DFT results

Q: What does rev-vdW-DF2 give for solid C9H20BN (SMILES [BH3-][N+]12CCCCC1CCCC2) (orthorhombic molecular crystal, Pnma (No. 62), Z = 4)?
A: The B-N bond length (avg.) is 1.631 Å, the closest intermolecular B···H contact is 2.50 Å, the closest intermolecular H···H contact is 2.25 Å and the closest intermolecular C···B contact is 3.55 Å.